First-principles data

Calculations on an O atom (bonded to 4 In; 2.57 Å from the defect) at an O vacancy holding two H (charge +2; as one H on metal and a hydroxyl; the missing O was bonded to 2 In and 1 Ga; nearest metals Ga at 1.7 Å, In at 2.0 Å, In at 2.3 Å, In at 3.6 Å and Zn at 4.6 Å) in amorphous InGaZnO4 with a low mass density of 4.75 g cm⁻³ with DFT-r2SCAN (remark: not checked against measurements; a learned potential made the glass; without the cell's charged background, about 0.2 eV higher per unit of positive charge; with the core hole its sign may differ) yield an initial-state O 1s binding-energy shift (relative to its element's mean in the defect-free film) of 0.51 eV and an initial-state O 1s binding-energy shift (relative to the same atom without the defect) of 0.32 eV.
With DFT-r2SCAN, we obtain for an O atom (bonded to 2 In and 1 Ga; to 3 In and 1 Ga without the defect; 3.75 Å from the defect) at interstitial H (charge -1; as a hydroxyl; nearest metals Zn at 2.4 Å, Ga at 2.5 Å, Zn at 3.0 Å, In at 3.2 Å and Ga at 3.3 Å) in amorphous 4:2:3 indium-gallium-zinc oxide (remark: not checked against measurements; a learned potential made the glass; it may ionize in a larger cell; metals trap two of the electrons, and in HSE06 such forms are almost never as stable as charge +1; includes a lasting rearrangement of the glass; without the cell's charged background, about 0.2 eV higher per unit of positive charge; with the core hole its sign may differ) an initial-state O 1s binding-energy shift (relative to its element's mean in the defect-free film) of -0.17 eV and an initial-state O 1s binding-energy shift (relative to the same atom without the defect) of -0.71 eV.
Calculations on an O atom (bonded to 3 Ga; 2.74 Å from the defect) at interstitial H (charge -1; as H on metal; nearest metals Ga at 1.6 Å, Ga at 1.9 Å, Ga at 2.8 Å, Ga at 2.9 Å and Ga at 2.9 Å) in amorphous form of Ga2O3 with DFT-r2SCAN (remark: not checked against measurements; a learned potential made the glass; usually not the lowest form at this charge; without the cell's charged background, about 0.2 eV higher per unit of positive charge; with the core hole its sign may differ) yield an initial-state O 1s binding-energy shift (relative to its element's mean in the defect-free film) of -0.19 eV and an initial-state O 1s binding-energy shift (relative to the same atom without the defect) of -0.05 eV.